Q: What does r2SCAN give for tin at the [1-10] tilt Σ3 (112) symmetric coincidence-site-lattice grain boundary in BCC W (solute on the W site 1.4 Å away from the interface plane, boundary area of 0.74 nm² per solute atom) (remark: this method missed its lab check)?
A: The E_seg relative to a substitutional site in bulk W (negative if bound) is -0.46 eV.